Computed values

## amorphous SiO2 with 4.1 F per nm², etch step (*O)2SiF2 + Cl(g) → (*O)SiClF2 + *O• (Cl• breaking the Si-O back bond, from the Si side; once the site has reacted with 1 HF), at a site where one Si atom starts bonded to F at 1.56, F at 1.57, O at 1.60, O at 1.60 Å, 1.45 nm² cell
HSE06-D3(BJ)//r2SCAN+rVV10 results
remark: this method missed its lab check on barriers; one patch of a glass that a learned potential made; one site of one small amorphous model; semilocal DFT tends to lower or remove radicals' barriers; the surface is metastable, as it has a lower form
activation energy from the adsorbed state: 1.41 eV
overall barrier (largest rise from any state to a later one): 1.41 eV

## amorphous oxide with a metal composition of In:Ga:Zn = 3:2:1, Ga atom (neighbours O at 1.81, 1.82, 1.84 and 1.91 Å; nearest metal In at 2.98 Å), defect-free, melt-quenched sample 8
r2SCAN results
remark: not checked against measurements; a learned potential made the glass
initial-state Ga 1s core-level shift (CLS) from the mean Ga binding energy in the defect-free film: -0.04 eV

## rutile SnO2 in P42/mnm, Mo on Sn's site, net spin 0 μB at charge +2 and 1 μB at charge +1
DD-r2SCAN results
remark: such barriers missed their lab check, and real ones can be far lower
classical barrier for electron capture at charge state +2 (configuration-coordinate diagram): 0.56 eV
electron capture barrier from Marcus theory (initial charge state +2): 0.58 eV
hole capture barrier Eb (classical, CCD, initial charge state q = +1): 0.13 eV
Marcus barrier for hole capture in charge state +1: 0.11 eV

## amorphous oxide with a metal composition of In:Ga:Zn = 1:2:1, O atom (bonded to 2 Ga and 1 Zn; to 3 Ga without the defect; 2.60 Å from the defect) at an O vacancy with one H 2.4 Å away (charge -1; as H on metal; the missing O was bonded to 3 Ga; the metals nearest to the vacant site are Ga at 1.4 Å, Zn at 2.0 Å, Ga at 2.3 Å, Zn at 3.0 Å and Ga at 3.2 Å)
HSE06 on r2SCAN geometries results
remark: such values missed their lab check; a learned potential made the glass; metals trap two of the electrons, and in HSE06 such forms are almost never as stable as charge +1
electric quadrupole coupling constant C_Q of the O-17 nucleus: 4.59 MHz

## amorphous oxide with a metal composition of In:Ga:Zn = 2:1:3, In atom (bonded to 5 O and 1 H; to 6 O without the defect; 2.00 Å from the defect) at an O vacancy holding one H (charge -1; as H on metal; the missing O was bonded to 2 In and 2 Zn; nearest metals In at 2.2 Å, In at 2.3 Å, Zn at 2.4 Å, Ga at 2.9 Å and Zn at 3.0 Å)
r2SCAN results
remark: not checked against measurements; a learned potential made the glass; it may ionize in a larger cell; metals trap two of the electrons, and in HSE06 such forms are almost never as stable as charge +1; without the cell's charged background, about 0.2 eV higher per unit of positive charge; with the core hole its sign may differ
initial-state In 1s core-level shift (CLS) from the mean In binding energy in the defect-free film: -0.23 eV
ΔEB(In 1s, initial state) with respect to the same site in the defect-free cell: 0.14 eV

## orthorhombic Hf0.5Zr0.5O2(100) on amorphous Al2O3, O atom (bonded to 2 Al at 1.85 to 1.94 Å, 1 Hf at 2.32 Å and 1 Zr at 2.34 Å; 2.4 Å from the defect's centre; 0.3 Å into the amorphous Al2O3 from the interface) at an O vacancy (charge -1; spin moment 1 μB; at the interface) in a stack
HSE06 ΔSCF results
remark: atoms' shifts narrowly missed their lab check; one small model of the interface; the alloy is an ordered stand-in; the mean of any spin-split line
O 1s core-level shift relative to the same atom in the defect-free structure: -0.23 eV

## amorphous In-Zn mixed oxide with a molar In-to-Zn ratio of 1:5, O atom (of a hydroxyl; neighbours Zn at 2.04 Å (which has 4 O), Zn at 2.06 Å (4 O), Zn at 2.09 Å (4 O); H at 0.977 Å; 0.98 Å from the defect) at interstitial H (charge -1; as a hydroxyl; nearest metals Zn at 2.4 Å, Zn at 2.4 Å, Zn at 2.5 Å, Zn at 2.6 Å and Zn at 2.6 Å)
HSE06 on r2SCAN geometries results
remark: such values missed their lab check; a learned potential made the glass; it may ionize in a larger cell; metals trap two of the electrons, and in HSE06 such forms are almost never as stable as charge +1; includes a lasting rearrangement of the glass
electric quadrupole coupling constant C_Q of the O-17 nucleus: -6.04 MHz
asymmetry parameter of the nuclear quadrupole interaction: 0.43

## amorphous Ga-Zn mixed oxide with a molar Ga-to-Zn ratio of 1:1, Zn atom (bonded to 4 O at 1.95 to 2.01 Å) (the higher in coupling of 2 such), defect-free, melt-quenched sample 4
r2SCAN results
remark: such values missed their lab check; a learned potential made the glass
⁶⁷Zn quadrupole coupling constant (C_Q): 19.2 MHz
asymmetry parameter of the nuclear quadrupole interaction: 0.86

## first transition state in the aqueous oxidation of the Si-Si bond of SiH2(OH)-SiH3 (a cluster model of silicon) by H2O2 with NH3, 3 further explicit waters, etchant at 1 mol/L, its parts already together, multistep oxidation; at this point: Si-O forms and H transfer
ωB97M-V/SMD//B3LYP-D4 results
WBI(Si–Si_leaving): 0.96
intrinsic atomic orbital (IAO) charge on the Si center: 0.86 e
IAO charge on the leaving Si: 0.34 e
Wiberg index for the partially formed Si-O bond: 0.14

## cubic strontium oxide SrO in Fm-3m, cubic, brittle cleavage parallel to the (110) crystallographic plane, stepped fracture surface, lateral cell size 5.16 Å by 7.30 Å
PBEsol on rescaled r2SCAN geometries results
remark: not checked against measurements
work of cleavage into two relaxed surfaces with the energetically most favourable structure found at the r2SCAN level: 1.825 J m⁻²

## SiH3 adsorbed on Si-terminated tetragonal WSi2(112) precovered with 4.0 N(CH3)2 per nm², 1.24 nm² cell
RPBE//rev-vdW-DF2 results
remark: the same calculation in rev-vdW-DF2 missed its lab check on clean surfaces; an adsorbed state may be short-lived
adsorption energy relative to that on the clean surface (positive = destabilized): 0.93 eV

## gaseous SFCl, name: chlorofluorosulfur
G0W0@ωB97X-D3(BJ)//ωB97X-D3(BJ) results
remark: not checked against measurements
ionization energy of occupied level 8, counted from the highest, degenerate levels grouped: 22.7 eV
ionization energy of occupied level 9, counted from the highest, degenerate levels grouped: 27.5 eV
ionization energy of occupied level 10, counted from the highest, degenerate levels grouped: 38.3 eV